DFT results

With r2SCAN+rVV10, we obtain for Ge1 Li4 Se6 Si1 (Cm, #8) (on the lattice of Li4GeSiS6) a calculated band gap of 1.76 eV.
In the lab, SiC (4H, P63mc) at ambient pressure shows a band gap of 3.27 eV (indirect, exciton gap). With GW (G0W0 from PBE), we obtain for 4H-SiC (P6<sub>3</sub>mc, #186) (at 8 GPa) a calculated band gap of 3.15 eV.
With SCAN, we obtain for cubic LaFeO<sub>3</sub> (at 2 GPa) a calculated band gap of 0.00 eV.
With HSE06+D3(BJ), we obtain for Cu3 P1 S4 (P2<sub>1</sub>, #4) a calculated band gap of 0.00 eV.
Calculations on NbWMoSi6 (Fmm2) (+1.6% biaxial strain in the (001) plane) with DFT-LDA yield a calculated band gap of 0.00 eV.
Calculations on AlB3N2As2 (Cm) with GFN1-xTB (tight binding) yield a calculated band gap of 0.52 eV.
Calculations on a sheet of Bi1 S6 Sb3 (+2% uniaxial strain in its plane, at right angles to a shortest lattice vector) with GLLB-SC yield a calculated band gap of 2.97 eV.
With r2SCAN meta-GGA, we obtain for LaLuSi2O7 (C2) (+4.5% shear strain between [100] and [010]) a calculated band gap of 5.27 eV.
Calculations on Ba1 Hf1 O6 Sr1 Ti1 (I-4, #82) (-2% biaxial strain in the (110) plane) with HSE06 hybrid DFT yield a calculated band gap of 4.16 eV.
Calculations on S5 Se5 Sn3 W2 (P3m1, #156) with HSE06 hybrid DFT yield a calculated band gap of 0.00 eV.
With HSE03, we obtain for Al1 La2 O6 Y1 (P4/mmm, #123) (on the lattice of La2ScAlO6) a calculated band gap of 2.62 eV.
Calculations on BiGaAl2Sb4 (P-4m2) with GGA-PBE (remark: doubtful: the gap is so narrow that the bands may be crossed or inverted) yield a calculated band gap of 0.11 eV.
Calculations on KLi2AsO4 (I-42m) with HSE06 hybrid DFT yield a calculated band gap of 6.14 eV.
Calculations on Cd1 Te2 Zn1 (P3m1, #156) with WC yield a calculated band gap of 0.50 eV.
With SCAN, we obtain for Al2 Bi1 Lu1 O6 (P4/mmm, #123) (at 5 GPa) a calculated band gap of 3.16 eV.
Calculations on Ge2 Sc2 Te5 (P-3m1, #164) (+1% uniaxial strain along [1-100]) with rev-vdW-DF2 yield a calculated band gap of 0.66 eV.
Calculations on La1 O3 Y1 (P-3m1, #164) (-0.5% biaxial strain in the (10-10) plane) with HSE06@PBE yield a calculated band gap of 5.71 eV.
With HSE06@PBE, we obtain for Br10 Cl1 I1 Rb12 (C2/m, #12) (at 3 GPa) a calculated band gap of 5.23 eV.
Calculations on O6 Pb2 Ti1 Zr1 (Pmm2, #25) with HSE06 hybrid DFT yield a calculated band gap of 3.66 eV.
With r2SCAN meta-GGA, we obtain for Cd2 S4 Se1 Zn3 (R3m, #160) a calculated band gap of 1.74 eV.
With GGA-PBEsol, we obtain for Cu1 Ti1 (P-6m2, #187) (at 5 GPa) a calculated band gap of 0.00 eV.
Calculations on Fe1 Ge1 Ta1 (P-62m, #189) (spins ferromagnetic) with DFT-LDA yield a calculated band gap of 0.00 eV.
With GGA-PBE, we obtain for As2 Ga3 In1 N2 (Pm, #6) (-0.5% uniaxial strain along [010]) a calculated band gap of 0.00 eV.
With GGA-PBE, we obtain for Ag1 Sc1 Se2 (I4<sub>1</sub>/amd, #141) (-2% uniaxial strain along [110]) a calculated band gap of 0.30 eV.